Task: estimate the HSE result for V_Ga near the Al2O3/In0.5Ga0.5As(110) interface (5.0 Å into the In0.5Ga0.5As from interface 1, the upper (110) face of In0.5Ga0.5As against Al2O3, at a site bonded to 4 As) (remark: one site in one model; a metastable level; includes a wider rearrangement of the stack; not converged with the cell's size; this method missed its lab check).
Answer: (-2/-3) charge transition level above the VBM of In0.5Ga0.5As 0.33 eV, thermodynamic transition level (-2/-3), energy below the conduction band edge of In0.5Ga0.5As 0.19 eV, trap energy ET − EV for the -2/-3 transition, with respect to the a-Al2O3 valence band 4.39 eV and depth of the (-2/-3) defect level below the conduction band edge of amorphous Al2O3 1.05 eV